Compound & Space group & System & Functional & Remark & Result \\
\hline
gas-phase dissociative ionization e⁻ + GeCl2(OiPr) → GeCl(OiPr)⁺ + Cl + 2 e⁻ & - & - & PBE0-D3(BJ)//ωB97X-D3(BJ) & not checked against measurements & thermochemical threshold at 0 K 11.19 eV \\
gas-phase ion-pair formation e⁻ + CF2=CFCH=CH2 → CF2CFCHCH⁺ (rearranged) + H⁻ + e⁻ & - & parent molecule: 1,1,2-trifluoro-1,3-butadiene & CCSD(T)//ωB97X-D3(BJ) & not checked against measurements & thermochemical threshold at 0 K 11.39 eV \\
bare Cu(111) surface & - & reaction [C4H4N]* + Hf(NMe2)4 → NMe2* + [C4H4N]Hf(NMe2)3* (Hf(NMe2)4 = tetrakis(dimethylamido)hafnium) at a full inhibitor layer of pyrrole (bound by pyrrole → C4H4N* + ½ H2; 4.0 per nm²), less one molecule per cell,, 1.48 nm² supercell & optB88-vdW//r2SCAN+rVV10 & not checked against measurements & ETS − E(separated reactants) -1.01 eV; transition-state energy relative to the adsorbed state 0.35 eV; reaction energy to the adsorbed products, relative to the separated reactants -1.53 eV \\
hydroxylated α-Al2O3(0001) (15.3 bridging OH/nm²) & - & band of the Hf-O stretch of O bonded to two Al and Hf (mixed with the skeletal bend at Al bonded to six O; Al-O stretch of O bonded to two Al and Hf; one mode per cell) at the reacting site after the step O-H* + HfI4 → O-HfI3* + HI, cell area 1.4 nm² & r2SCAN+rVV10 & not checked against measurements; the product may have lower forms & IR band intensity per simulation cell (electric field along the surface normal) 120 km/mol \\
gaseous Zr(OtBu) & - & name: (tert-butoxo)zirconium & ωB97M-V//ωB97X-D3(BJ) & - & ground-state multiplicity 2 \\
the gas-phase reaction Al(N(CH3)2)(CH3)2 → Al(CH3) + N(CH3)3 & - & - & rev-vdW-DF2//PBE0-D3(BJ) & not checked against measurements & ΔrH(298 K) 240.1 kJ/mol \\
atomic N adsorbed on α-cristobalite SiO2(101) with 4.9 F per nm² & - & surface coverage 0.61 /nm² & r2SCAN+rVV10 & not checked against measurements; at best metastable, as a reacted form is lower in r2SCAN+rVV10; a bond of the surface opens & binding energy to the surface (negative if bound) -0.20 eV; binding energy relative to ½ N2 (negative = more stable than ½ N2) 4.59 eV \\
single gas-phase pair of neutral Li and Rh atoms & - & lowest state found, referenced to the free atoms & scalar-relativistic MP2 & not checked against measurements & energy relative to the separated atoms at R = 0.1 Å 9135.8 eV; energy relative to the separated atoms at R = 0.125 Å 6290.9 eV; energy relative to the separated atoms at R = 0.15 Å 4552.5 eV; energy relative to the separated atoms at R = 0.2 Å 2670.8 eV; energy relative to the separated atoms at R = 0.25 Å 1732.8 eV; energy relative to the separated atoms at R = 0.3 Å 1172.6 eV \\
180-degree domain wall lying in the (100) plane of tetragonal PbTi0.667Hf0.333O3 & - & random solid solution, one 180-site model & LDA on r2SCAN+rVV10 geometries & not checked against measurements; the walls aren't all flat & EDW 123 mJ/m² \\
polar orthorhombic (Pca21) HfO2 & - & (111) film at -3% biaxial strain & r2SCAN & not checked against measurements & lattice parameter a 5.175 Å; b 4.978 Å; c-axis lattice parameter 5.013 Å \\
the gas-phase dissociative ionization e⁻ + ZrH2F2 → ZrH2F⁺ + F + 2 e⁻ & - & - & r2SCAN-D4//ωB97X-D3(BJ) & not checked against measurements & thermochemical threshold at 0 K 14.45 eV \\
ZrO2:Sc (Pca2₁, 6.25% cation-site substitution, 1.56% of O sites vacant for charge balance) & - & (001) film, in-plane biaxial strain -3%, a single quasi-random Zr30Sc2O63 configuration & r2SCAN+rVV10 & - & average QTAIM atomic charge of Sc 2.10 e; average QTAIM atomic charge of Zr 2.68 e; average QTAIM atomic charge of O -1.34 e \\
underdense amorphous InGaZnO4 of density 5.53 g/cm³ & - & O atom (bonded to 2 Ga and 1 Zn; 3.09 Å from the defect) at interstitial H (charge -1; as a hydroxyl; nearest metals Ga at 2.4 Å, Zn at 2.5 Å, Zn at 2.5 Å, Zn at 2.9 Å and Ga at 3.1 Å) & r2SCAN & not checked against measurements; a learned potential made the glass; it may ionize in a larger cell; metals trap two of the electrons, and in HSE06 such forms are almost never as stable as charge +1; includes a lasting rearrangement of the glass; without the cell's charged background, about 0.2 eV higher per unit of positive charge; with the core hole its sign may differ & O 1s BE shift (initial state only) vs. mean O BE of the defect-free film -0.22 eV; O 1s binding energy shift in the initial-state approximation, relative to the same atom without the defect -0.21 eV \\
gas-phase ion-pair formation e⁻ + SnF4(py) → SnF4⁻ + pyridine⁺ + e⁻ & - & py: pyridine & PBE0-D3(BJ)//ωB97X-D3(BJ) & not checked against measurements & thermochemical threshold at 0 K 7.74 eV \\
gas-phase reaction ScCl3 + H2O → ScCl2(OH) + HCl & - & - & transition-state theory on ωB97M-V & not checked against measurements; the saddle lies below the separated products; the reactants first form a complex; a lower saddle may have been missed; the barrier from the reactants' complex may be much higher & log10 of the pseudo-first-order rate coefficient (s⁻¹) at 200 °C under 100 Pa of the co-reactant 5.0; log10 of the pseudo-first-order rate coefficient (s⁻¹) at 300 °C under 100 Pa of the co-reactant 5.5; log10 of the pseudo-first-order rate coefficient (s⁻¹) at 400 °C under 100 Pa of the co-reactant 5.5 \\
FSG (SiOF) with 7 at.% F (modeled as Si36F8O68) & - & reaction Si-F + HBr → Si-Br + HF of one molecule with one Si-F bond, local environment of one 1.58 Å bond selected for an energetically low transition state: target Si linked to 1 F and 3 O, outgoing F to 1 Si & r2SCAN+rVV10 & this method missed its lab check on reaction energies; the glass is a bond-switching model & ΔG_rxn (25 °C, gas-phase byproduct, each gas at 1 bar) 0.59 eV; ΔG_rxn (400 °C, gas-phase byproduct, each gas at 1 bar) 0.59 eV; ΔG_rxn (900 °C, gas-phase byproduct, each gas at 1 bar) 0.59 eV \\
polar orthorhombic (Pca21) Hf0.5Zr0.5O2 & - & clamped to the polar phase's (111) plane at 0% biaxial strain, in its own lowest orientation, one quasi-random Hf16Zr16O64 cell & PBEsol & not checked against measurements & shortest pseudocubic lattice parameter 5.035 Å; median of the three pseudocubic lattice parameters 5.056 Å; longest cell edge in the pseudocubic setting 5.241 Å \\
stepped Mo(110) with a single Mo adatom and a close-packed step having Ni at every second edge position & - & - & transition-state theory on RPBE with PBEsol's prefactor & the same calculation in r2SCAN+rVV10 missed its lab check on barriers; the adatom is metastable, as it's lower once it enters or rearranges the surface; the added element's arrangement is assumed; the prefactor is assumed, and may be tenfold off & single-path rate of adatom descent at the step via atomic exchange at 25 °C 3.8e+08 s⁻¹; single-path rate of adatom descent at the step via atomic exchange at 100 °C 2.1e+09 s⁻¹; single-path rate of adatom descent at the step via atomic exchange at 250 °C 1.5e+10 s⁻¹; single-path rate of adatom descent at the step via atomic exchange at 400 °C 4.6e+10 s⁻¹ \\
face-centered cubic Au & - & (111) surface orientation, [10-1] transport direction, no grain boundaries, purely diffuse surface scattering & r2SCAN + a Boltzmann size-effect model & not checked against measurements & 295 K resistivity of a square nanowire, 5 nm × 5 nm cross-section 14.8 μΩ·cm; 295 K resistivity of a square nanowire, 10 nm × 10 nm cross-section 9.26 μΩ·cm; 295 K resistivity of a square nanowire, 20 nm × 20 nm cross-section 6.22 μΩ·cm \\
dissociation of adsorbed CH2C(O)CHC(CH2)O into adsorbed CH2C(O)CHC(CH)O and H on Ru(10-11) & - & - & rev-vdW-DF2 & this method missed its lab check & activation energy from the adsorbed reactant 0.85 eV \\
pristine m-WO3(001) & - & ordered monolayer of the phosphonic acid C12H27O3P (R-PO(OH)2 → RPO3H* + H*, R = dodecyl, H* on a surface anion), 3.69 molecules/nm², 2 per cell & rev-vdW-DF2 & protons moved, so the layer isn't quite the equation's product & number of gauche defects in the tails 0 per cell; average number of bonds between adsorbate and surface, Nb 1 per molecule; bond length ⟨r(O_mol–W_surf)⟩ 2.17 Å \\
rutile-structured TiO2 with Ti-site Sn substitution (1 in 8 f.u.) & - & C2/m structure, constrained to the RuO2 lattice in the (110) film plane & HSE06 on r2SCAN+rVV10 geometries & not checked against measurements & computed Eg 3.59 eV \\
T-phase (P4mm) PbTiO3 (001) layer between two grounded V (001) contacts & - & 16 cation planes thick, ending in TiO2 below and PbO above, bcc V strained to fit the film, abrupt single-domain model, polarized toward the top interface & LDA on r2SCAN+rVV10 geometries & the same calculation in HSE06 missed its lab check; the electrode is strained by up to 7.9%; carriers spilled into the film in r2SCAN+rVV10, so barriers and fields reflect a pinned band edge, not the interface & Schottky barrier for electrons ΦBn (P away from the contact) -0.07 eV; electron barrier height for polarization directed toward the interface 0.01 eV; hole Schottky barrier height with polarization pointing away from the interface 1.73 eV; depth of the valence-band maximum below the electrode Fermi level (P toward the interface) 1.66 eV \\
amorphous Si3N4 with 4.3 NH2 and 4.3 NH per nm², carrying the product of N-H* + Mo(NtBu)2(NMe2)2 → N-Mo(NtBu)2(NMe2)* + HNMe2 & - & H2 adsorbed, 2.33 nm² surface unit cell, gas-phase pressure of 10 Pa & transition-state theory on ωB97M-V//r2SCAN+rVV10 & not checked against measurements; one patch of a glass that a learned potential made; the slab has a lower form & log10 θ_mol,eq (fractional, non-reactive) at 250 °C -7.5 \\
gaseous SiF(NH2)2 & - & name: diamidofluorosilicon & PBE0-D3(BJ)//ωB97X-D3(BJ) & not checked against measurements & vertical ionization energy 8.05 eV; adiabatic ionisation energy 6.42 eV; VEA 0.40 eV; electron affinity (adiabatic) 0.99 eV; E(neutral) − E(anion) at the anion's equilibrium geometry 2.02 eV \\
amorphous In-Ga-Zn oxide (In:Ga:Zn = 1:1:2) & - & O atom (bonded to 2 In and 1 Zn; 3.76 Å from the defect) at interstitial H (charge +1; as a hydroxyl; nearest metals Ga at 2.3 Å, Zn at 2.4 Å, Ga at 2.7 Å, Zn at 2.9 Å and Ga at 3.6 Å) & LAK on r2SCAN geometries & such values missed their lab check; a learned potential made the glass & ¹⁷O quadrupole coupling constant (C_Q) 3.35 MHz \\
the gas-phase dissociation Nb(OH)4⁻ → Nb(OH)3 + OH⁻ & - & - & ωB97M-V//ωB97X-D3(BJ) & not checked against measurements; a ground state's spin is unsure & dissociation energy (T = 0 K) 3.16 eV \\
α-quartz GeO2 & P3121 & vacancy of Ge, in its lowest form at each charge & DD-r2SCAN & not checked against measurements & trap level Et − Ev (0/2−) 4.81 eV \\
the third intermediate in the aqueous cleavage of the Si-O bond of Si(OH)2F-OSiH3 (a cluster model of SiO2) by water & - & 3 further explicit waters, in pure water, associative path; at this point: adduct & B3LYP-D4/C-PCM & - & Si-O bond distance (bond to the leaving group) 1.879 Å \\
post-reaction complex in the gas-phase reaction of SiCl(CH3)3 with Si(O)(OSiH3)3 to give SiCl(CH2)(CH3)2 and Si(OH)(OSiH3)3 & - & doublet; second reactant: a molecular model of a non-bridging oxygen, which is an Si-O radical; surface modeled: silica & ωB97M-V//ωB97X-D3(BJ) & not checked against measurements & ΔH(298 K) relative to separated reactants -108.8 kJ/mol \\
gaseous Nb(O)Me & - & name: methyloxoniobium & ωB97M-V//ωB97X-D3(BJ) & not checked against measurements & vertical ionization energy 7.31 eV; adiabatic ionisation energy 7.23 eV \\
an isolated pair of neutral Fe and Co atoms & - & lowest electronic state found, relative to the separate atoms & scalar-relativistic ωB97M-V & not checked against measurements & energy relative to the separated atoms at R = 1.2 Å 21.20 eV; energy relative to the separated atoms at R = 1.3 Å 13.35 eV; energy relative to the separated atoms at R = 1.4 Å 8.142 eV; energy relative to the separated atoms at R = 1.5 Å 5.061 eV; energy relative to the separated atoms at R = 1.6 Å 2.984 eV; energy relative to the separated atoms at R = 1.8 Å 0.621 eV \\